We ran r²SCAN+rVV10 on Tl2Nb3Br9 (C2/m, no. 12) and found that its stiffness coefficient c11 is 34.8 GPa, its stiffness coefficient c12 is 25.3 GPa, its stiffness coefficient c13 is 12.5 GPa, its stiffness coefficient c22 is 28.2 GPa, its stiffness coefficient c23 is 9.3 GPa and its stiffness coefficient c33 is 40.0 GPa.